Calculated properties

formula, space group, theory, formation energy [eV/atom]
Na2Si2S5, #60, HSE06, -1.0